When a thin (100)-oriented layer of Na₃CrO₄ (ca. 10 Å thick, in the ordered crystal's own setting, outermost O sites occupied by Se) is calculated with MS-B86bl, the net spin moment is 0.12 μB/atom. When ZrFe₂OsB₂ [Cmmm, #65] is calculated with HSE06, the net spin moment is 0.81 μB/atom. We ran r²SCAN on the (100) face of MnFeSi₂ [P2₁, #4] (film 8.9 angstroms in thickness) and found that its net spin moment is 0.97 μB/atom. We ran GGA-PBEsol on the (101) face of LaCoSb₂ [P4/nmm, #129] (film 11.9 angstroms in thickness) and found that its net spin moment is 0.12 μB/atom. We ran HSE06 on MnReAu₂Ga₄ [C2/m, #12] and found that its net spin moment is 0.49 μB/atom. We ran LDA on Nd2Cu2Cd [Cmmm] and found that its net spin moment is 1.48 μB/atom. When Co11Si5 [Pm-3m] is calculated with HSE06, the net spin moment is 0.69 μB/atom. When the (11-20) face of FeCo₃Ni₄ [R3m, #160] (film 6.1 angstroms in thickness) is calculated with GGA-PBEsol, the net spin moment is 1.35 μB/atom. We ran SOGGA on Mg₂HfFeRh₄ [P4/mmm, #123] and found that its net spin moment is 0.54 μB/atom. When GdPd₂Ge₂ [Fmmm, #69] is calculated with HISS, the net spin moment is 1.43 μB/atom. We ran GGA-PBEsol on a thin (10-10)-oriented layer of CrPdP (approximately 11 Å thick, with Mn on the outermost Cr sites) and found that its net spin moment is 1.07 μB/atom. When Co₂Pt₂NiRh₂ [Pm, #6] is calculated with GGA-PBEsol, the net spin moment is 0.73 μB/atom. We ran rev-vdW-DF2 on CrClBr₂ [C2/m, #12] and found that its net spin moment is 0.75 μB/atom. We ran GGA-PBEsol on the (100) face of BaDy₂NiO₅ [Immm, #71] (film 3.7 angstroms in thickness) and found that its net spin moment is 1.33 μB/atom. We ran HSE06 on the (110) face of Hf₂MnRh [P4/mmm, #123] (film 11.2 angstroms in thickness) and found that its net spin moment is 0.30 μB/atom. We ran HSE06 on the (100) surface of Cu2InFeSe4 [I-42m] (11.3 Å film) and found that its net spin moment is 0.50 μB/atom.